Computed values

| formula | space group | system | theory | remark | result |
|---|---|---|---|---|---|
| SrMg2YAu4 | R-3m | neutral Mg vacancy, 32-atom cell | DFT-PBEsol | - | density of states within about 0.4 eV of the Fermi level 0.507 states/eV per atom |
| Ti<sub>4</sub>AgAl<sub>5</sub> | P4/mmm | V<sub>Ti</sub> (q = 0) defect (site 2 of 2), 40-atom cell | DFT-r2SCAN | - | mean outward shift of the defect site's first shell of neighbours -0.030 Å; largest shift of a host atom 0.101 Å |
| Cu<sub>3</sub>Au<sub>2</sub>Sn | C2 | - | DFT-r2SCAN | doubtful: two programs disagree under PBEsol | lattice constant a 8.923 Å |
| Ag<sub>5</sub>Cu | P-3m1 | - | DFT-PBEsol | - | volume 15.9 Å³ per atom |